Computed values

crystal	symmetry	functional	remark	result
Cs2SiH6	Fm-3m	TASK	-	calculated band gap 4.7 eV
manganese(II) metasilicate	R-3	rigid-ion Morse (force field)	without LO-TO splitting	ω<sub>max</sub>(Γ) 903 1/cm
LaNiZn4	P-6m2	r2SCAN	-	formation energy per atom -0.3 eV atom⁻¹
ordered Ti<sub>0.5</sub>Zr<sub>0.5</sub>Cu	P4mm	LDA	-	atomic volume 15 Å³ per atom
BaSrPdAg	Amm2	LDA	-	atomic volume 29 Å³ per atom
Pd<sub>2</sub>AgZn	P-1	PBEsol+DMFT	-	largest paramagnetic-state d-shell local moment at long times 0.008 μ_B; maximum instantaneous local moment of a d shell 0.560 μ_B; QP mass enhancement 1.018
BaSrAlNbO<sub>6</sub>	F-43m	PET-OMat-S (machine-learned potential)	-	bulk modulus B 161 GPa
Li2ZnSiS4	I-42m	HSE06	-	atomic volume 19 Å³ per atom